Formula & Space group & Method & Result \\
\hline
triclinic C$_{13}$H$_{11}$NO$_{3}$S & P$\bar{1}$, #2 & r2SCAN with spin–orbit coupling & valence-band spin splitting 0.00 meV; valence-band spin-splitting coefficient α 0.00 eV Å; spin-splitting energy ΔE (CB) 0.00 meV; spin-splitting parameter α of the conduction band 0.00 eV Å \\
cubic RuHfSr$_{2}$O$_{6}$ & Fm$\bar{3}$m, cubic & r2SCAN meta-GGA & highest O NQR frequency 0.853 MHz \\